DFT results

Task: estimate the r2SCAN+rVV10 result for an ordered ThMg1.5Cd0.5(10-13) slab in P6_3/mmc.
Answer: surface energy 1.2 J/m²

Task: estimate the DFT-r2SCAN result for a K2B4O5(OH)4·H2O(1-10) slab in P-1.
Answer: surface energy 0.3 J/m²